otherwise H-covered Si(001) with a (2×1) reconstruction, reaction GeH3CH3(g) → GeH2CH3* + H* (dissociative adsorption) at neighbouring atoms of two dimers in one row (bare Si and bare Si), lateral cell area of 2.36 nm² / r2SCAN+rVV10 / TS distance between the Ge and Si atoms that become bonded: 3.38 Å / TS distance between the H and Si atoms that become bonded: 1.70 Å / R(Ge-H) in the transition-state geometry, bond broken: 1.72 Å / lower bound on the TS imaginary frequency: 51 1/cm